an O vacancy with added N near the interface of orthorhombic HfO2(100) on amorphous SiO2, 0.7 Å into the orthorhombic HfO2 from interface 1; DFT (r2SCAN) (remark: one site in one model; a lower state of another sort isn't counted; the defect moves or rebonds away from this site; includes a wider rearrangement of the stack; its depth differs with its charge; not checked against measurements); binding energy (positive if bound) relative to a free N atom (Fermi level at the VBM of orthorhombic HfO2) 5.40 eV
a-InGaZnO (In:Ga:Zn = 1:4:1), O atom (bonded to 1 In and 2 Ga; 3.40 Å from the defect) at an O vacancy holding one H (charge +1; as H on metal; the missing O was bonded to 2 Ga and 1 Zn; nearest metals Zn at 1.6 Å, Ga at 1.7 Å, Ga at 3.1 Å, Ga at 3.1 Å and Ga at 3.3 Å); HSE06 on r2SCAN geometries (remark: such values missed their lab check; a learned potential made the glass); ¹⁷O quadrupole coupling constant (C_Q) 3.84 MHz
Se-site substitutional CH in a single layer of GaSe in vacuum; dielectric-dependent range-separated hybrid r2SCAN (remark: such values missed their lab check); (1+/0) defect level above the top of the valence band 0.66 eV; donor ionization energy (1+/0) 3.08 eV; position of the +1/0 defect transition level relative to E_vac -6.13 eV; acceptor ionization energy (0/1-) 1.16 eV; (0/1-) defect level below the bottom of the conduction band 2.58 eV; position of the 0/-1 defect transition level relative to E_vac -5.63 eV
(Mg, Hf)-codoped w-GaN with Mg on 16.7% and Hf on 16.7% of cation sites, (0001) film at 0% biaxial strain, one quasi-random Ga32Mg8Hf8N48 cell, uniform polarization reversal through the layered hexagonal structure; DFT (r2SCAN) (remark: not checked against measurements); polarisation switching barrier 346.3 meV per formula unit; energy difference between the reversed and initial states at fixed dopant positions -1.0 meV per formula unit; spontaneous polarization Ps (half the switched charge along c) 120.5 μC cm⁻²
Pt2Si (I4/mmm), free-standing 1.22 nm thick (112) film, 6 atomic layers, 300 K, current along [1-10]; PBEsol on rescaled r2SCAN geometries (remark: not checked against measurements); ballistic conductance per unit width for a Fermi level shift of -0.2 eV 7.24 G₀/nm; ballistic conductance per unit width for a Fermi level shift of -0.1 eV 7.19 G₀/nm; ballistic conductance per unit width for a Fermi level shift of +0.1 eV 6.12 G₀/nm; ballistic conductance per unit width for a Fermi level shift of +0.2 eV 6.58 G₀/nm
amorphous SiO2 surface model (OH coverage = 4.1 nm⁻²), band of the Si-O stretch of OH bonded to Si (mixed with the motion of the slab's own bonds; bend of OH bonded to Si; one mode per cell) at the reacting site after the step O-H* + Si2Cl6 → O-Si(SiCl3)Cl2* + HCl (SiCl3 = trichlorosilyl), 1.5 nm² cell; r2SCAN+rVV10 (remark: one small patch, and a learned potential made the glass; the product may have lower forms; less sure, as it couples to atoms that were held); contrib. of named motion to band 56 %
gaseous SiHCl3, name: trichlorosilane (TCS); binary-encounter-Bethe (BEB) theory on G0W0 levels//ωB97X-D3(BJ) (remark: this method missed its lab check); peak total electron-impact ionisation cross-section 13.0 Å²
SiH2OC(CH3)(CHC(CH3)(O))* → acac* + SiH2* on Ru(10-11), acac: acetylacetonate; r2SCAN+rVV10//rev-vdW-DF2 (remark: the same calculation in rev-vdW-DF2 missed its lab check; the barrier may be too low, as DFT didn't follow the whole path); forward activation barrier from the adsorbed reactant 0.09 eV
monoclinic hafnia (#14), lanthanum–silicon defect pair (La_Hf–Si_Hf), charge 0, spin 1/2, about C1 symmetry, nucleus: Hf with 7 O at 2.01 to 2.33 Å, 2.11 Å from the atom with the most spin; DD-PBE0 on HSE06 geometries (remark: a lower, rearranged state exists; the isotropic part lacks core polarization); ¹⁷⁷Hf isotropic hyperfine parameter a_iso -11.4 MHz; axial part (A∥ − A_iso)/2 of the ¹⁷⁷Hf hyperfine tensor 0.56 MHz
wet-etch step in which aqueous OH⁻ breaks the Ge-Se bond of the GeSe cluster model GeH2(OH)-SeGeH3, 3 further explicit waters, etchant at 1 mol/L, direct path with no adduct; LC-ωPBE-D3(BJ)/SMD//B3LYP-D4 (remark: this method missed its lab check; the change with temperature is unreliable); lg(k/s⁻¹) per bond from Eyring theory at 80 °C and c(etchant) = 1 mol/L 4.3
gaseous dicobalt octacarbonyl (Co2(CO)8), C atom (bonded to O and Co; one of 6 alike), isolated molecule; r2SCAN ΔSCF on r2SCAN+rVV10 geometries; C 1s XPS binding energy on the vacuum scale with single-line experimental calibration 293.85 eV; ΔEB(C 1s) relative to C bound to 4 H in CH4(g) 3.01 eV; C 1s initial-state shift vs. C bound to 4 H in CH4(g) 4.58 eV; final-state term of ΔBE(C 1s) vs. gas-phase CH4 (reference C bonded to 4 H) -1.57 eV
(O2)_i in amorphous In–Ga–Zn–O (In:Ga:Zn = 2:1:1), at a site beside a void where it rests at charge 0 as a triplet O2 molecule, with O bonded to In at 2.56 Å, and O bonded to no metal; DD-PBE0 (remark: a learned potential made the glass; not checked against measurements, and a related check on crystals missed; one site in one model); correlation energy U including structural relaxation 0.31 eV
amorphous In-Ga-Zn oxide (In:Ga:Zn = 1:1:2), O atom (neighbours Ga at 1.85 Å (which has 4 O), Zn at 1.90 Å (4 O), Ga at 1.93 Å (3 O); 3.07 Å from the defect) at an O vacancy (charge 0; the missing O was bonded to 1 Ga and 2 Zn; nearest metals Zn at 1.6 Å, Ga at 1.6 Å, Zn at 2.1 Å, Zn at 3.3 Å and Ga at 3.3 Å); HSE06 ΔSCF on r2SCAN geometries (remark: not checked against measurements; a learned potential made the glass; includes a lasting rearrangement of the glass); O 1s core-level binding energy shift relative to the O average in the defect-free film -0.04 eV
a 4-atom Pt cluster on bare rutile TiO2(110), lowest heaped or upright form; r2SCAN+rVV10 (remark: depends on the slab's thickness); closest Pt···Pt contact within the cluster 2.48 Å; minimum distance to surface O atoms 2.08 Å; cluster charge by Bader (QTAIM) partitioning 0.35 e; Hirshfeld-partitioned net spin moment on the supported cluster 1.8 Bohr magnetons; metal–support adhesion energy of the whole cluster, with the free cluster held in its adsorbed shape (positive if bound) 5.62 eV
a-InGaZnO (In:Ga:Zn = 10:1:1), O atom (bonded to 2 In and 1 Ga; 1.98 Å from the defect) at interstitial H (charge +1; as a hydroxyl; nearest metals In at 2.6 Å, Ga at 2.7 Å, In at 2.7 Å, In at 3.3 Å and In at 3.4 Å); DFT (r2SCAN) (remark: such values missed their lab check; a learned potential made the glass; includes a lasting rearrangement of the glass); ¹⁷O quadrupole coupling constant (C_Q) 3.52 MHz; EFG asymmetry parameter η 0.59
zinc-blende gallium(III) arsenide, sulfur–vacancy defect pair (S_As–v_Ga), charge 0, spin 1, about Cs symmetry, nucleus: As with 3 Ga at 2.44 to 2.46 Å, with the most spin, mean of 2 alike; hybrid DFT (HSE06) (remark: the ground state is unsure; the isotropic part lacks core polarization; in a test radical the isotropic part was over 25% off the all-electron value); arsenic-75 hyperfine tensor eigenvalue with the smallest absolute value 124 MHz; ⁷⁵As hyperfine principal component A2 (ordered by magnitude) 128 MHz; ⁷⁵As hyperfine principal component Azz (largest in magnitude) 344 MHz